Computed values

Task: estimate the hybrid DFT (HSE06) result for Nb4Se3S3 (Pm).
Answer: calculated E_g 0.00 eV

Task: estimate the HSE03 result for the (110) surface plane of Pt₂Co (I4/mmm, #139) (9.6 Å film).
Answer: net magnetic moment μ 0.93 Bohr magnetons per atom

Task: estimate the vdW-DF3-opt2 result for the (100) surface of RbLiBr2 (Immm) (10.7 Å film) (remark: doubtful: it includes the strain energy of another functional's geometry).
Answer: E_surf 0.31 J/m^2

Q: What does DFT-PBEsol give for Sb on the Se site (site 4 of 6) in a sheet of WZrPdSe₆ (1 in 18)?
A: The density of states N(E) averaged over approximately E_F ± 0.4 eV is 0.294 states/eV per atom.